DFT results

[r²SCAN] RbAgC2 in P4_2/mmc, lattice fixed to that of CsAgC2: conduction-band effective mass = 0.48 m_0
[r2SCAN+rVV10] Ag2WBr6 in R-3 (remark: doubtful: a missing or small moment may come from starting with too little spin, or none): formation energy per atom = -0.60 eV per atom
[r2SCAN+rVV10] Ru3IrNiAl5 in P4mm: formation energy per atom = -0.80 eV per atom
[MACE-MPA-0+D3(BJ) (machine-learned potential)] WAlO4 in C2/m, under biaxial strain of +1.2% in the (001) plane (remark: doubtful): energy relative to the unstrained structure = 2.328 meV per atom, mean biaxial stress (tension positive) = 2.984 GPa
[rev-vdW-DF2] OsAs6O12 in R-3: electronic DOS in a window of about ±0.4 eV centered on the Fermi energy = 0.232 states/eV per atom, spin polarization ratio near the Fermi energy = 36.51 %, maximum local spin moment = 1.231 Bohr magnetons
[DFT-LDA] 15R-SiC, under uniaxial strain of +1.6% in the [1-100] direction: conduction-band effective mass = 0.35 m_0 [lab value: unstrained SiC (15R, R3m): electron mass 1 m_e]
[vdW-DF] NbRuFeIn in F-43m, -1.5% biaxial strain in the (001) plane: electronic DOS in a window of about ±0.2 eV centered on the Fermi energy = 0.280 states/eV per atom, mean Fermi speed = 1.897 10⁵ m/s, energy relative to the unstrained structure = 7.146 meV per atom, mean biaxial stress (tension positive) = -4.564 GPa
[HSE] Co3Au3Sn2 in Pm, -2% uniaxial strain along [010]: net spin moment = 0.00 μ_B/atom
[SCAN] In2AlPAs2 in P3m1, external pressure of 6 GPa: reciprocal of the direction-averaged inverse hole effective mass = 0.197 m_0
[DFT-LDA] C2H6N4S2 in P2_1/c: calculated energy band gap = 1.72 eV
[r2SCAN+SOC] CoPtPd2Si5 in P3m1: electronic DOS in a window of about ±0.2 eV centered on the Fermi energy = 0.356 states/eV per atom
[HSE] HfZrTa4Mo2C6 in Pm, +1.5% biaxial strain in the (010) plane: electronic DOS in a window of about ±0.4 eV centered on the Fermi energy = 0.177 states/eV per atom, energy relative to the unstrained structure = 10.18 meV per atom, mean biaxial stress (tension positive) = 8.631 GPa
[SCAN+rVV10] HfMnRhIr in P-42m (remark: doubtful: it includes the strain energy of another functional's geometry): formation energy per atom = -0.85 eV per atom
[r²SCAN] SrHg4Ge3 in P4/mmm: electronic DOS in a window of about ±0.2 eV centered on the Fermi energy = 0.246 states/eV per atom, modulus of rigidity (Hill average) = 8.90 GPa, VRH-averaged elastic modulus E = 25.24 GPa, elastic tensor component C11 = 57.50 GPa, elastic tensor component C12 = 54.54 GPa, elastic tensor component C13 = 42.39 GPa
[AM05] Cd2Hg2ZnTe5 in I-4m2: volume per atom = 33.8 A^3/atom
[PET-OMat-S (machine-learned potential)] MnFe3 in R-3m, under uniaxial strain of -1.2% in the [0001] direction: energy relative to the unstrained structure = 1.302 meV per atom, uniaxial tensile stress (negative in compression) = -3.249 GPa
[HSE] KMoOsO6 in P312: maximum local spin moment = 2.166 Bohr magnetons
[GGA-PBEsol] NiCuAl2 in P4/mmm, ε_biax = +2% in the (001) plane, all other strains zero (remark: doubtful): mean biaxial stress (tension positive) = 5.847 GPa
[HSE06+D3] C18H10Cl2P2 in P2_1/c: volume per atom = 12.4 A^3/atom
[r²SCAN] Sr3In2O5Se in P4/mmm: compression modulus = 87 GPa
[MVS] Ta4MoIr3 in I4/mmm, on the lattice of Zr4MoIr3 (remark: doubtful: a control may not isolate what it is meant to, or may not be quite as described): electronic DOS in a window of about ±0.2 eV centered on the Fermi energy = 1.067 states/eV per atom
[HSE] SrCd2Br6 in C2/m: volume per atom = 34.4 A^3/atom
[AM05] HfZrTi2As2 in Cmmm: electronic DOS in a window of about ±0.4 eV centered on the Fermi energy = 0.591 states/eV per atom
[r2SCAN+SOC] UCoGa5 in P4/mmm, under uniaxial strain of +2% in the [001] direction: electronic DOS in a window of about ±0.2 eV centered on the Fermi energy = 0.698 states/eV per atom, energy relative to the unstrained structure = 3.663 meV per atom, uniaxial tensile stress (negative in compression) = 3.417 GPa